DFT results

Task: estimate the harmonic transition-state theory on RPBE//rev-vdW-DF2 result for the reaction AlH(Me-amd)* → Al(Me-amd)* + H* on Ru(0001) (Me-amd: N,N'-dimethylacetamidinate).
Answer: log10 of the forward rate constant in s⁻¹ (200 °C) -1.3, log10 of the forward rate constant in s⁻¹ (300 °C) 0.6 and log10 of the forward rate constant in s⁻¹ (400 °C) 2.0

Task: estimate the harmonic transition-state theory on RPBE//rev-vdW-DF2 result for *Al(CH₃)I → *Al(CH₃) + *I over Mo(111) (remark: no saddle, as the path falls straight to the products).
Answer: log10 of the forward rate constant in s⁻¹ (200 °C) 11.6, log10 of the forward rate constant in s⁻¹ (300 °C) 11.7, log10 of the forward rate constant in s⁻¹ (400 °C) 11.9 and log10 of the backward rate constant in s⁻¹ (300 °C, per site at unit coverages) 7.1

Q: What does harmonic transition-state theory on rev-vdW-DF2 give for the reaction SiBrN(CH3)2* → SiN(CH3)2* + Br* on Si-terminated Mo3Si(110) (remark: this method missed its lab check on barriers)?
A: The log10 of the forward rate constant in s⁻¹ (200 °C) is 9.9, the log10 of the forward rate constant in s⁻¹ (300 °C) is 10.8, the log10 of the forward rate constant in s⁻¹ (400 °C) is 11.3 and the log10 of the backward rate constant in s⁻¹ (300 °C, per site at unit coverages) is 11.3.

Task: estimate the harmonic transition-state theory on RPBE//rev-vdW-DF2 result for *BHN(CH₃)₂ → *BN(CH₃)₂ + *H over W(110).
Answer: log10 of the forward rate constant in s⁻¹ (200 °C) 9.9, log10 of the forward rate constant in s⁻¹ (300 °C) 10.5, log10 of the forward rate constant in s⁻¹ (400 °C) 11.0 and log10 of the backward rate constant in s⁻¹ (300 °C, per site at unit coverages) 9.0

Q: What does harmonic transition-state theory on rev-vdW-DF2 give for *CH₃CH₂CH₂CH → *CH₃CH₂CH₂C + *H over Co(0001) (remark: this method missed its lab check on barriers)?
A: The log10 of the forward rate constant in s⁻¹ (200 °C) is 12.9, the log10 of the forward rate constant in s⁻¹ (300 °C) is 13.0, the log10 of the forward rate constant in s⁻¹ (400 °C) is 13.0 and the log10 of the backward rate constant in s⁻¹ (300 °C, per site at unit coverages) is 7.4.

Q: What does harmonic transition-state theory on RPBE//rev-vdW-DF2 give for the surface reaction H₂* + F* → HF* + H* on the Ir(211) surface (remark: the program warned about an electronic state; the path may rise further; only an estimate, as no saddle converged)?
A: The log10 of the forward rate constant in s⁻¹ (200 °C, per site at unit coverages) is 9.6, the log10 of the forward rate constant in s⁻¹ (300 °C, per site at unit coverages) is 9.8, the log10 of the forward rate constant in s⁻¹ (400 °C, per site at unit coverages) is 10.0 and the log10 of the backward rate constant in s⁻¹ (300 °C, per site at unit coverages) is 7.0.

Task: estimate the harmonic transition-state theory on optB88-vdW//rev-vdW-DF2 result for hydrogen loss from adsorbed CHNH (CHNH* → HCN* + H*) on the Mo/Si-terminated (110) slab of tetragonal MoSi₂ (remark: the same calculation in rev-vdW-DF2 missed its lab check on barriers).
Answer: log10 of the forward rate constant in s⁻¹ (200 °C) 0.6, log10 of the forward rate constant in s⁻¹ (300 °C) 2.9, log10 of the forward rate constant in s⁻¹ (400 °C) 4.5 and log10 of the backward rate constant in s⁻¹ (300 °C, per site at unit coverages) 3.4

Q: What does harmonic transition-state theory on r2SCAN+rVV10//rev-vdW-DF2 give for dissociation of adsorbed cyclo[C(O)CCHCH₂CCHCHCH₂] into cyclo[CCCH₂CHCHCCH₂CH]* and O* on Rh(211) (remark: the same calculation in rev-vdW-DF2 missed its lab check on barriers; the slab's lower magnetic state isn't used)?
A: The log10 of the forward rate constant in s⁻¹ (200 °C) is 4.7, the log10 of the forward rate constant in s⁻¹ (300 °C) is 6.1, the log10 of the forward rate constant in s⁻¹ (400 °C) is 7.1 and the log10 of the backward rate constant in s⁻¹ (300 °C, per site at unit coverages) is 4.9.